Task: estimate the PET-OMAD-S (machine-learned potential) result for SrPb2 (P-3m1).
Answer: bulk modulus 31 GPa

Q: What does rev-vdW-DF2 give for Ti2W2S5Se3 (Cm)?
A: The density of states within about 0.4 eV of the Fermi level is 0.555 states/eV per atom.